{"compound": "Hf4TiC5", "space_group": "R-3m", "method": "DFT-PBEsol", "theoretical density [g cm⁻³]": 11.56, "mean distance to the closest neighbouring atom [Å]": 2.269, "unit-cell edge length a [Å]": 3.224, "lattice parameter c [Å]": 39.34, "mean bond length between the Ti site and its 6 nearest neighbours [Å]": 2.219}